Computed values

Task: estimate the r2SCAN+rVV10 result for Bi substituting for Te (next to 3 Sc) in Sc2GeSb2Te7 [P-3m1] (1 in 21).
Answer: unit-cell edge length a 4.203 Å, length of lattice vector c 23.88 Å, ⟨d⟩ from the doped site to its 3 NNs 2.923 Å and per-atom volume change ΔV/V0 -1.147 %

Task: estimate the r2SCAN-L result for WCr4Ga [F-43m].
Answer: mean density of states in a window of roughly ±0.4 eV centred on EF 0.691 states/eV per atom

Q: What does r2SCAN give for In6GaP5As2 [Cm]?
A: The unit-cell edge length a is 7.224 Å, the length of lattice vector b is 4.171 Å and the length of lattice vector c is 24.02 Å.

Q: What does HSE06 give for the K_{La} defect in SrLaCu2Sb2 [P-3m1] (substitution level 1/4)?
A: The mean density of states in a window of roughly ±0.4 eV centred on EF is 0.277 states/eV per atom.

Task: estimate the PBEsol result for Sc4TeS3Se [P-1].
Answer: mean density of states in a window of roughly ±0.4 eV centred on EF 0.415 states/eV per atom and enthalpy of mixing ΔH_mix from the C2/m end members Sc4Te4Se and Sc4S4Se 8.304 meV atom⁻¹

Task: estimate the r2SCAN result for CaPdCuGa [R3m].
Answer: formation enthalpy -0.52 eV per atom

Task: estimate the LDA result for the Si_{As} defect in Cu3AsS4 [P-43m] (substitution level 1/4).
Answer: mean density of states in a window of roughly ±0.4 eV centred on EF 0.442 states/eV per atom

Task: estimate the HSE06 result for the Pb_{In} defect in InAu5Sb2 [P21/m] (substitution level 1/4).
Answer: substitution energy 0.13 eV

Task: estimate the r2SCAN result for Mo3PbO8 [Immm].
Answer: formation enthalpy -1.84 eV per atom

Task: estimate the HSE06 result for the (100) surface of W5Mo4 [C2/m] (14.1 Å slab).
Answer: E_vac − EF 3.94 eV

Q: What does HSE06 give for the neutral Zn_{Zr} defect in ZrMoZn4 [F-43m] (24-site supercell, all Δμ = 0 relative to the elemental phases) (remark: doubtful: it includes the strain energy of another functional's geometry)?
A: The formation enthalpy is 2.85 eV.

Q: What does HSE06 give for a sheet of PbCN2 [Pnma] (1 layer)?
A: The E_vac − E_CBM is 1.92 eV.

Q: What does rev-vdW-DF2 give for the (100) surface of Na2CN2 (sodium carbodiimide) [C2/m] (7.1 Å slab)?
A: The calculated electronic band gap is 1.83 eV.

Q: What does SevenNet-0+D3(BJ) (machine-learned potential) give for Ti3Pt4Bi4 [I-42m]?
A: The formation enthalpy is -0.47 eV per atom.

Q: What does PBEsol give for Hf6Ta4Ga5Ge [C2] (middle impurity pair)?
A: The mean density of states in a window of roughly ±0.4 eV centred on EF is 0.462 states/eV per atom and the E_int of the pair (< 0 for attraction) is 0.028 eV.

Task: estimate the HSE06 result for the (100) surface of CsPb2F5 [I4/mmm] (9.4 Å slab) (remark: doubtful: the cells may differ in a second way, such as a distortion that only some of them made, so their differences needn't come from the stated change).
Answer: E_vac − E_CBM 0.88 eV

Q: What does HSE06 give for GaAl2P3 [P31m]?
A: The formation enthalpy is -0.66 eV per atom.

Q: What does PBEsol give for AgCd2AlSe4 [I-42m]?
A: The harmonic mean of the directional hole effective masses is 0.280 m0, the G_Hill is 16.82 GPa, the E_VRH is 45.90 GPa, the c11 is 71.39 GPa and the c12 is 49.85 GPa.

Q: What does PBEsol give for Ge5Si7 [Pm]?
A: The calculated widest band gap in the vicinity of the Fermi level is 0.256 eV and the calculated energy gap between occupied and unoccupied states is 0.256 eV.

Task: estimate the LDA result for the (100) surface of Fe2Sn13 [P-1] (13.6 Å slab) (remark: doubtful: it includes the strain energy of another functional's geometry).
Answer: surface energy 0.56 J/m²

Task: estimate the vdW-DF3-opt2 result for Ti3Cu4Si2 [P-62m].
Answer: mean density of states in a window of roughly ±0.2 eV centred on EF 0.472 states/eV per atom

Q: What does r2SCAN+SOC give for Pb substituting for Ge (site 2 of 3) in Y2CuNi3Ge4 [P-4m2] (1 in 12)?
A: The substitution energy is 1.73 eV.

Q: What does r2SCAN+SOC give for LaCuZnGa2 [I-4m2]?
A: The volume per atom is 18.9 Å³ per atom.

Task: estimate the HSE06 result for the neutral v_{O} defect (4-fold site) in SrAlVO5 [C2/c] (32-site supercell, all Δμ = 0 relative to the elemental phases) (remark: doubtful: it includes the strain energy of another functional's geometry).
Answer: formation enthalpy 4.71 eV

Q: What does mBEEF give for CoNi3B4 [Cm]?
A: The mean density of states in a window of roughly ±0.4 eV centred on EF is 0.357 states/eV per atom.

Q: What does HISS give for CrGe2F6 [P-1]?
A: The calculated electronic band gap is 4.36 eV.

Task: estimate the PBEsol+D3(BJ) result for the (100) surface of RbO4Br [Pnma] (14.1 Å slab).
Answer: E_vac − E_CBM 3.25 eV

Task: estimate the PET-OMat-S (machine-learned potential) result for Sc8MnFeCu6 [Fmmm].
Answer: bulk modulus B 80 GPa

Task: estimate the PBEsol result for the (100) surface of YCu4As2 [P42/mnm] (7.3 Å film).
Answer: mean density of states in a window of roughly ±0.2 eV centred on EF 0.369 states/eV per atom

Q: What does MS1 give for the (11-20) surface of ScSnO2 [R-3m] (6.4 Å slab)?
A: The E_vac − E_CBM is 3.51 eV.

Task: estimate the optB88-vdW result for the neutral Ta_{Te} defect (2-fold site) in TaTe5 [Cmcm] (cell size N_atoms = 36).
Answer: mean density of states in a window of roughly ±0.4 eV centred on EF 0.448 states/eV per atom

Q: What does GW (G0W0 from r2SCAN) give for the neutral As_{In} defect in InAl3As3Sb [P3m1] (cell size N_atoms = 32)?
A: The calculated widest band gap in the vicinity of the Fermi level is 0.694 eV and the calculated energy gap between occupied and unoccupied states is 0.694 eV.